Compound & System & Functional & Remark & Result \\
\hline
amorphous InGaZnO4 of low density (5.24 g/cm³) & O atom (bonded to 2 In and 1 Ga at 1.84 to 2.22 Å), defect-free, quenched sample 4 & r²SCAN with semicore states & such values missed their lab check; a learned potential made the glass & electric quadrupole coupling constant C_Q of the O-17 nucleus 5.93 MHz \\
amorphous In-Ga-Zn-O (In:Ga:Zn = 5:1:6) & O atom (bonded to 2 In and 1 Ga; 3.99 Å from the defect) at an O vacancy holding two H (charge 0; as two H on metals; the missing O was bonded to 1 In and 3 Zn; nearest metals Zn at 1.9 Å, Zn at 1.9 Å, In at 2.1 Å, Zn at 2.2 Å and In at 3.6 Å) & r²SCAN & such values missed their lab check; a learned potential made the glass & electric quadrupole coupling constant C_Q of the O-17 nucleus 2.65 MHz; EFG asymmetry parameter η 0.83 \\
amorphous In-Ga-Zn-O (In:Ga:Zn = 4:2:3) & O atom (bonded to 2 In and 1 Zn; 2.82 Å from the defect) at an O vacancy holding one H (charge +1; as H on metal; the missing O was bonded to 2 In and 2 Zn; nearest metals Zn at 1.8 Å, Zn at 1.9 Å, In at 2.0 Å, In at 2.6 Å and In at 3.7 Å) & LAK on r²SCAN geometries & such values missed their lab check; a learned potential made the glass; the sign means little, as η is near 1 & electric quadrupole coupling constant C_Q of the O-17 nucleus 5.15 MHz \\
amorphous In-Ga-Zn-O (In:Ga:Zn = 5:1:3) & O atom (bonded to 2 In and 1 Ga at 1.83 to 2.38 Å), defect-free, melt-quenched sample 2 & HSE06 on r²SCAN geometries & such values missed their lab check; a learned potential made the glass & electric quadrupole coupling constant C_Q of the O-17 nucleus 4.74 MHz \\